FeCo5 in P-62m, hexagonal, (10-10) facet, 11.1 Å slab by r²SCAN (remark: doubtful: it includes the strain energy of another functional's geometry) => surface formation energy 2.3 J m-2
FeNi2S4 in I41/amd, tetragonal by r²SCAN => lattice parameter a 6.598 Å, c 9.331 Å